[rev-vdW-DF2 on r2SCAN+rVV10 geometries] porous OSG low-k dielectric (SiCOH) with Si:CH3 = 3:2 (represented by Si27C18O45H54), reaction Si-O + HBr → Si-Br + H-O of one molecule with one Si-O bond, at one Si–O–Si linkage of 128°, 1.64 Å breaking bond selected for a low-energy saddle point, target Si bonded to 3 O and 1 C, leaving O to 2 Si (remark: not checked against measurements; the glass is a bond-switching model): energy of the pre-reaction complex relative to the gas-phase molecule and the bare glass = -0.28 eV
[rev-vdW-DF2 on r2SCAN+rVV10 geometries] a-SiCN:H (39 at.% H, Si36N22C28H54), reaction Si-H + HCl → Si-Cl + H2 of one molecule with one Si-H bond, one typical site, r(Si–H) = 1.49 Å, CN of attacked Si = 2 H + 2 C, CN of leaving H = 1 Si (remark: not checked against measurements; the glass is a bond-switching model): energy of the pre-reaction complex relative to the gas-phase molecule and the bare glass = -0.60 eV
[PBE0-D3(BJ) on r2SCAN+rVV10 geometries] BPSG with an atomic ratio B:P:Si = 3:2:14 (modeled as Si28B6P4O75), reaction P=O + NH3 → P(NH2)-OH of one molecule with one P=O bond, selected typical bond: 1.45 Å, bonds from target P to O: 1.45, 1.56, 1.56 and 1.58 Å, coordination of the double-bond O: 1 P (remark: not checked against measurements; the glass is a bond-switching model; other bonds change too): energy of the pre-reaction complex relative to the gas-phase molecule and the bare glass = 0.01 eV
[PBE0-D3(BJ) on r2SCAN+rVV10 geometries] a-SiC:H (42 at.% H, Si40C44H60), reaction Si-CH3 + H2 → Si-H + CH4 of one molecule with one Si-CH3 bond, at one typical 1.88 Å bond of the attacked SiC4 unit, leaving-group C attached to 3 H and 1 Si, its other bonds at 106°, 108° and 120° to this one (remark: not checked against measurements; the glass is a bond-switching model): energy of the pre-reaction complex relative to the gas-phase molecule and the bare glass = 0.06 eV